- Ge4SSeTe2 [R3m, rhombohedral], at 3 GPa: r²SCAN (remark: without LO-TO splitting) top optical phonon 241 cm⁻¹
- CsYSnCl$_6$ [P312], ε$_{biax}$ = -2.25% in the (0001) plane: PBEsol (remark: without LO-TO splitting) top optical phonon 256 cm⁻¹
- CaHfN$_2$ [I4$_1$/amd]: PBEsol bulk modulus 181 GPa
- MoPd2Au2 [P-3m1]: SevenNet-l3i5 (machine-learned potential) elastic constant C44 13.64 GPa, Poisson's ratio (Hill average) 0.422, longitudinal speed of sound in a polycrystal 3.464 km/s, transverse speed of sound in a polycrystal 1.275 km/s, elastic Debye temperature 169.3 K